* Co_6 on TiN(111) covered by a full O layer at the positions of the next N, H attached to one O out of three, lowest-energy 3D or upright configuration: r2SCAN+rVV10 (remark: an idealized termination) shortest Co-Co distance within the cluster 2.24 Å, shortest distance to a surface O atom 1.86 Å, net Bader charge on the cluster 0.84 e, net Hirshfeld spin moment on the cluster 12.9 μB, adhesion energy against the free cluster frozen in this shape (positive if bound) 4.08 eV